{"compound": "Bi4Pt3Te2", "space_group": "#157", "method": "GGA-PBEsol", "E_form [eV/atom]": -0.29}